[DFT (r2SCAN)] Cu2AgAsSeS3 [Cm]: formation energy = -0.2 eV per atom
[HSE06+D3(BJ)] C16H11ClO [P1], +2.25% uniaxial strain along [010] (remark: doubtful): electron effective mass = 5.73 electron masses
[DFT (PBEsol)] Ta₂SiGe [Pmc2₁]: density of states within about 0.2 eV of the Fermi level = 0.717 states/eV per atom
[DFT (r2SCAN)] ZrMnLi₂Se₄ [P2/m], spins alternating (100) planes: largest spin moment on one atom = 4.398 μB, energy relative to the ferromagnetic start = -10.56 meV per Mn atom
[DFT (PBEsol)] CdZnTe2 [R3m], -1% biaxial strain in the (0001) plane: volume = 30 Å³ per atom
[EV93] PdFeTi₂Sb₂ [I-42d]: theoretical band gap = 0.8 eV
[PET-OMat-S (machine-learned potential)] VAu3 [Pm-3m] (remark: without LO-TO splitting): highest zone-center phonon = 162 cm⁻¹
[r²SCAN+D3(BJ)] CuSrSeF [P4/nmm]: electron effective mass = 0.29 electron masses